Calculated properties

Calculations on KIO2Cl2 [Cmcm, no. 63] with r2SCAN+rVV10 yield a nearest neighbours (I–O) of 1.78 Å, a nearest neighbours (I–Cl) of 2.55 Å and a nearest neighbours (K–O) of 2.63 Å.